DFT results

3C-SiC [F-43m], Fe on C's site, charge +2, 2 unpaired electrons, Fe relaxed off the site, like an interstitial beside a vacancy / HSE06 (partly with r2SCAN force constants) + T-matrix (remark: not checked against measurements; the defect's scattering is probably a little low; a weak resonance can come from the cell's size; leaves out scattering by the defect's spin or reorientation; from a small supercell, whose images affect the defect strongly) / resonant phonon-scattering frequency 4.0 THz